- bare, unpassivated (001) surface of the monoclinic polymorph of HfO2, surface O atom (bonded to 2 Hf, and to Ta of the adsorbate; 0.3 Å below the adsorbate-free surface's top heavy atom) beside intact adsorbed TaCl5, areal coverage of 0.95 per square nanometer: HSE06 ΔSCF on r2SCAN+rVV10 geometries (remark: its lab check passed, but had no case like this; the surface is metastable, as it has a lower form; at best metastable, as a reacted form is lower) binding energy Eb of the oxygen 1s level with respect to the vacuum level of the surface without adsorbates (calibrated to one measured line) 536.58 eV, O 1s BE shift from the substrate signal 0.53 eV
- SiO2(101) (α-cristobalite, single SiOH: 4.9 nm⁻²), surface O atom (bonded to Si, and to Mg of the adsorbate; 0.3 Å below the adsorbate-free surface's top heavy atom) beside the adsorbed product of the step O-Mg(EtCp)* + O3 → O-Mg(EtCpO3)* (earlier: Mg(EtCp)2 binds at O-H and loses EtCp as EtCpH), areal coverage of 0.61 per square nanometer: r2SCAN ΔSCF on r2SCAN+rVV10 geometries (remark: its lab check passed, but had no case like this; the product may have lower forms) binding energy Eb of the oxygen 1s level with respect to the vacuum level of the surface without adsorbates (calibrated to one measured line) 535.77 eV, O 1s BE shift from the substrate signal -2.21 eV, initial-state part of BE(O 1s) − BE(substrate O 1s) -1.87 eV, final-state contribution to the O 1s core-level shift relative to the substrate peak -0.34 eV